Simulation summary

According to PBEsol, InGaAl2N4 (I-4, no. 82) (remark: without LO-TO splitting) has a maximum zone-center phonon frequency (no LO-TO splitting) of 707 cm^-1.
At the HISS level, MoPt (P4/mmm, no. 123) (remark: without LO-TO splitting) shows a maximum zone-center phonon frequency (no LO-TO splitting) of 203 cm^-1.
According to HSE06, HfTiAl2 (P4/mmm, no. 123) (strained +4.5% in shear between [001] and [110]) (remark: without LO-TO splitting) has a maximum zone-center phonon frequency (no LO-TO splitting) of 325 cm^-1.
According to PBEsol, Ga3Al5As4P4 (R3m, no. 160) (remark: without LO-TO splitting) has a maximum zone-center phonon frequency (no LO-TO splitting) of 458 cm^-1.
At the optPBE-vdW level, cubic CaSiO3 perovskite (+4.5% biaxial strain in (110), no Poisson relaxation) (remark: without LO-TO splitting) shows a maximum zone-center phonon frequency (no LO-TO splitting) of 622 cm^-1.
According to PBEsol, YbPdAu4 (F-43m, no. 216) (remark: without LO-TO splitting) has a maximum zone-center phonon frequency (no LO-TO splitting) of 243 cm^-1.
According to r2SCAN, YSc2GaN4 (Cmmm, no. 65) (remark: without LO-TO splitting) has a maximum zone-center phonon frequency (no LO-TO splitting) of 627 cm^-1.
At the optB88-vdW level, Cu2Al (I4/mmm, no. 139) (remark: without LO-TO splitting) shows a maximum zone-center phonon frequency (no LO-TO splitting) of 268 cm^-1.
According to r2SCAN+D3(BJ), TaO2 (P-3m1, no. 164) (remark: without LO-TO splitting) has a maximum zone-center phonon frequency (no LO-TO splitting) of 598 cm^-1.
According to PET-MAD-S 1.6 (machine-learned potential), ZrAuZn4 (P6/mmm, no. 191) (+1.6% biaxial strain in (11-20), no Poisson relaxation) (remark: without LO-TO splitting) has a maximum zone-center phonon frequency (no LO-TO splitting) of 222 cm^-1.
According to PET-MAD-S 1.6 (machine-learned potential), Pb3SnS4 (R-3m, no. 166) (remark: without LO-TO splitting) has a maximum zone-center phonon frequency (no LO-TO splitting) of 244 cm^-1.
According to PET-MAD-S 1.6 (machine-learned potential), Sc2LiGa3 (P3m1, no. 156) (remark: without LO-TO splitting) has a maximum zone-center phonon frequency (no LO-TO splitting) of 481 cm^-1.
At the SevenNet-l3i5 (machine-learned potential) level, SrMgBiH (P4/nmm, no. 129) (remark: without LO-TO splitting) shows a maximum zone-center phonon frequency (no LO-TO splitting) of 819 cm^-1.
At the PBEsol level, Cs3NaMoWO8 (P3m1) (remark: without LO-TO splitting) shows a maximum zone-center phonon frequency (no LO-TO splitting) of 925 cm^-1.
According to PBEsol, MgLaNi2Zn2 (P-3m1, no. 164) (remark: without LO-TO splitting) has a maximum zone-center phonon frequency (no LO-TO splitting) of 274 cm^-1.
At the PET-MAD-S 1.6 (machine-learned potential) level, Hg6S5Se (Pmm2) (remark: without LO-TO splitting) shows a maximum zone-center phonon frequency (no LO-TO splitting) of 267 cm^-1.